DFT results

DFT (r2SCAN) gives rhombohedral SrZn [R$\bar{3}$m, #166] a density of 3.684 g/cm³, a mean distance to the nearest neighbour of 2.950 Å, a lattice constant a of 4.488 Å, a lattice constant c of 23.72 Å and a mean distance from the Zn site to its 3 nearest neighbours of 2.591 Å.
DFT-PBEsol predicts that tetragonal Pt$_{3}$Ni$_{2}$Cu [P4/mmm, #123] has a density of 16.33 g/cm³, a mean distance to the nearest neighbour of 2.603 Å, a lattice constant a of 2.698 Å, a lattice constant c of 10.70 Å and a mean distance from the Cu site to its 12 nearest neighbours of 2.660 Å.
DFT (r2SCAN) gives cubic CrCu$_{3}$Te$_{4}$ [P$\bar{4}$3m, #215] a density of 5.995 g/cm³, a mean distance to the nearest neighbour of 2.569 Å, a lattice constant a of 5.931 Å and a mean distance from Te to its 4 nearest neighbours of 2.569 Å.
DFT (r2SCAN) gives hexagonal Zr$_{5}$NbN$_{6}$ [P$\bar{6}$m2, #187] a density of 7.426 g/cm³, a mean distance to the nearest neighbour of 2.267 Å, a lattice constant a of 3.146 Å, a lattice constant c of 16.51 Å and a mean distance from the Nb site to its 6 nearest neighbours of 2.242 Å.
DFT (r2SCAN) gives orthorhombic In$_{5}$N$_{2}$PSb$_{2}$ [Imm2, #44] a density of 6.071 g/cm³, a mean distance to the nearest neighbour of 2.379 Å, a lattice constant a of 4.048 Å, a lattice constant b of 20.82 Å, a lattice constant c of 5.689 Å and a mean distance from Sb to its 4 nearest neighbours of 2.774 Å.
hybrid DFT (HSE06) gives rhombohedral Y$_{2}$In$_{2}$BN$_{5}$ [R$\bar{3}$m, #166] a density of 6.877 g/cm³, a mean distance to the nearest neighbour of 2.254 Å, a lattice constant a of 3.279 Å, a lattice constant c of 37.98 Å and a mean distance from the B site to its 6 nearest neighbours of 2.099 Å.
DFT-PBEsol predicts that hexagonal KLiTe [P$\bar{6}$m2, #187] has a density of 3.099 g/cm³, a mean distance to the nearest neighbour of 3.014 Å, a lattice constant a of 4.667 Å, a lattice constant c of 4.932 Å and a mean distance from the Te site to its 3 nearest neighbours of 2.694 Å.
DFT (r2SCAN) predicts that hexagonal Zr$_{4}$InAl [P$\bar{6}$m2, #187] has a density of 6.524 g/cm³, a mean distance to the nearest neighbour of 2.882 Å, a lattice constant a of 4.983 Å, a lattice constant c of 5.998 Å and a mean distance from the Zr site to its first shell of neighbours of 3.161 Å.
hybrid DFT (HSE06) predicts that tetragonal BaBe$_{2}$PAs [I4mm, #107] has a density of 4.640 g/cm³, a mean distance to the nearest neighbour of 2.478 Å, a lattice constant a of 3.792 Å, a lattice constant c of 13.00 Å and a mean distance from the Ba site to its 20 nearest neighbours of 3.596 Å.
DFT (r2SCAN) gives tetragonal BaPtZnGa$_{2}$ [I$\bar{4}$m2, #119] a density of 8.145 g/cm³, a mean distance to the nearest neighbour of 2.745 Å, a lattice constant a of 4.529 Å, a lattice constant c of 10.68 Å and a mean distance from the Pt site to its 4 nearest neighbours of 2.556 Å.
DFT (r2SCAN) gives monoclinic Na$_{6}$In$_{2}$As$_{3}$P [Cm, #8] a density of 3.364 g/cm³, a mean distance to the nearest neighbour of 2.786 Å, a lattice constant a of 15.62 Å, a lattice constant b of 6.554 Å, a lattice constant c of 6.641 Å and a β of the conventional cell of 115.1 °.
DFT-PBEsol gives orthorhombic CaMoO$_{4}$ (calcium molybdenum oxide) [Cmcm, #63] a density of 3.825 g/cm³, a mean distance to the nearest neighbour of 1.862 Å, a lattice constant a of 7.330 Å, a lattice constant b of 6.492 Å, a lattice constant c of 7.299 Å and a mean distance from the Ca site to its 8 nearest neighbours of 2.493 Å. Experimentally, CaMoO4 (powellite, tetragonal, I41/a) has a density of 4.256 g/cm³ (X-ray).
DFT (r2SCAN) gives NaK2TlBr4 [Cmmm] a density of 3.837 g/cm³, a mean distance to the nearest neighbour of 3.164 Å, a lattice constant a of 9.215 Å, a lattice constant b of 12.93 Å, a lattice constant c of 4.542 Å and a mean distance from Tl to its 6 nearest neighbours of 3.376 Å.
hybrid DFT (HSE06) predicts that LaBiO2S [P21/m] has a density of 6.770 g/cm³, a mean distance to the nearest neighbour of 2.410 Å, a lattice constant a of 6.616 Å, a lattice constant b of 4.077 Å, a lattice constant c of 7.765 Å and a β of the conventional cell of 105.2 °.
DFT (r2SCAN) gives monoclinic NbAl$_{2}$ [P2/m, #10] a density of 4.932 g/cm³, a mean distance to the nearest neighbour of 2.711 Å, a lattice constant a of 5.013 Å, a lattice constant b of 2.850 Å, a lattice constant c of 6.938 Å and a β of the conventional cell of 93.97 °.
DFT (r2SCAN) predicts that MgGeN2O8 [C2/m] has a density of 3.732 g/cm³, a mean distance to the nearest neighbour of 1.470 Å, a lattice constant a of 7.462 Å, a lattice constant b of 4.858 Å, a lattice constant c of 6.209 Å and a β of the conventional cell of 90.41 °.